zinc-blende LiF [F4̄3m] / DFT-PBEsol / lattice thermal conductivity (κ_xx + κ_yy + κ_zz)/3 at 300 K: 30.72 W m⁻¹ K⁻¹ / κ_l,avg (300 K, no isotope scattering): 30.97 W m⁻¹ K⁻¹ [observed: LiF (Fm-3m): thermal conductivity 0.1 W/(cm K) (273 K, lattice part, isotopically pure 7Li)]
Ag1 Ga1 Se2 [P4̄m2] / PET-MAD-S 1.6 (machine-learned potential) / lattice thermal conductivity (κ_xx + κ_yy + κ_zz)/3 at 300 K: 1.739 W m⁻¹ K⁻¹ / lattice thermal conductivity κ_⊥ (normal to c) at 300 K: 1.971 W m⁻¹ K⁻¹ / lattice thermal conductivity κ_L along c at 300 K: 1.276 W m⁻¹ K⁻¹ / κ_l,avg (300 K, no isotope scattering): 1.750 W m⁻¹ K⁻¹ [observed: Ag1 Ga1 Se2 (I-42d): thermal conductivity 1.1 W/(m K) (single crystal, in the basal plane), thermal conductivity 1 W/(m K) (single crystal, along c); Ag1 Ga1 Se2 (chalcopyrite, I-42d): thermal conductivity 0.011 W/(cm K), or 1.1 W/(m K) (single crystal)]
LiMg2NTe [P4/mmm] / DFT-r2SCAN / lattice thermal conductivity (κ_xx + κ_yy + κ_zz)/3 at 300 K: 6.156 W m⁻¹ K⁻¹ / lattice thermal conductivity κ_⊥ (normal to c) at 300 K: 6.981 W m⁻¹ K⁻¹ / lattice thermal conductivity κ_L along c at 300 K: 4.507 W m⁻¹ K⁻¹ / κ_l,avg (300 K, no isotope scattering): 6.430 W m⁻¹ K⁻¹
Ga1 Na1 O4 Sn1 [I4̄] / DFT-r2SCAN / lattice thermal conductivity (κ_xx + κ_yy + κ_zz)/3 at 300 K: 3.735 W m⁻¹ K⁻¹ / lattice thermal conductivity κ_⊥ (normal to c) at 300 K: 3.903 W m⁻¹ K⁻¹ / lattice thermal conductivity κ_L along c at 300 K: 3.397 W m⁻¹ K⁻¹ / κ_l,avg (300 K, no isotope scattering): 3.751 W m⁻¹ K⁻¹
Cd1 Hg3 Se4 [P4̄3m] / DFT-PBEsol / lattice thermal conductivity (κ_xx + κ_yy + κ_zz)/3 at 300 K: 1.140 W m⁻¹ K⁻¹ / κ_l,avg (300 K, no isotope scattering): 1.144 W m⁻¹ K⁻¹
BaMg2Sb2 [I4/mmm] / PET-OMat-S+D3(BJ) (machine-learned potential) / lattice thermal conductivity (κ_xx + κ_yy + κ_zz)/3 at 300 K: 2.103 W m⁻¹ K⁻¹ / lattice thermal conductivity κ_⊥ (normal to c) at 300 K: 2.556 W m⁻¹ K⁻¹ / lattice thermal conductivity κ_L along c at 300 K: 1.199 W m⁻¹ K⁻¹ / κ_l,avg (300 K, no isotope scattering): 2.220 W m⁻¹ K⁻¹
Cu3SbSe4 [P-43m] / PET-OMat-S (machine-learned potential) (remark: metallic, and in good metals electrons carry most of the heat; the lattice part leaves out scattering by electrons, so may be too high) / lattice thermal conductivity (κ_xx + κ_yy + κ_zz)/3 at 300 K: 3.661 W m⁻¹ K⁻¹ / κ_l,avg (300 K, no isotope scattering): 3.686 W m⁻¹ K⁻¹ [observed: Cu3SbSe4 (I-42m): thermal conductivity 3 W/(m K)]
wurtzite ZnO, ε_biax = -2.25% in the (101̄0) plane / PET-MAD-S 1.6 (machine-learned potential) / lattice thermal conductivity (κ_xx + κ_yy + κ_zz)/3 at 300 K: 50.41 W m⁻¹ K⁻¹ / lattice thermal conductivity κ_⊥ (normal to c) at 300 K: 47.07 W m⁻¹ K⁻¹ / lattice thermal conductivity κ_L along c at 300 K: 57.08 W m⁻¹ K⁻¹ / κ_l,avg (300 K, no isotope scattering): 56.91 W m⁻¹ K⁻¹ [observed: unstrained ZnO (P63mc): thermal conductivity 0.6 W/(cm K), thermal conductivity 54 W/(m K) (single crystal, along c, 300 K); unstrained ZnO (wurtzite, P63mc): thermal conductivity 60 W/(m K) (in the basal plane)]
Pb3CdSTe3 [Amm2] / DFT-PBEsol (remark: doubtful) / lattice thermal conductivity (κ_xx + κ_yy + κ_zz)/3 at 300 K: 1.064 W m⁻¹ K⁻¹ / κ_l,avg (300 K, no isotope scattering): 1.068 W m⁻¹ K⁻¹
P2 Sr1 Zn2 [P3̄m1] / PET-OMat-S (machine-learned potential) / lattice thermal conductivity (κ_xx + κ_yy + κ_zz)/3 at 300 K: 6.171 W m⁻¹ K⁻¹ / lattice thermal conductivity κ_⊥ (normal to c) at 300 K: 6.692 W m⁻¹ K⁻¹ / lattice thermal conductivity κ_L along c at 300 K: 5.130 W m⁻¹ K⁻¹ / κ_l,avg (300 K, no isotope scattering): 6.425 W m⁻¹ K⁻¹
C1 Ca1 N2 [R3̄m] / DFT-r2SCAN (remark: doubtful: two programs disagree under PBEsol) / lattice thermal conductivity (κ_xx + κ_yy + κ_zz)/3 at 300 K: 17.00 W m⁻¹ K⁻¹ / lattice thermal conductivity κ_⊥ (normal to c) at 300 K: 17.09 W m⁻¹ K⁻¹ / lattice thermal conductivity κ_L along c at 300 K: 16.80 W m⁻¹ K⁻¹ / κ_l,avg (300 K, no isotope scattering): 17.26 W m⁻¹ K⁻¹
Ca1 N2 Zr1 [R3̄m], under 1.5 GPa pressure / PET-OMat-S (machine-learned potential) / lattice thermal conductivity (κ_xx + κ_yy + κ_zz)/3 at 300 K: 10.93 W m⁻¹ K⁻¹ / lattice thermal conductivity κ_⊥ (normal to c) at 300 K: 12.46 W m⁻¹ K⁻¹ / lattice thermal conductivity κ_L along c at 300 K: 7.887 W m⁻¹ K⁻¹ / κ_l,avg (300 K, no isotope scattering): 11.19 W m⁻¹ K⁻¹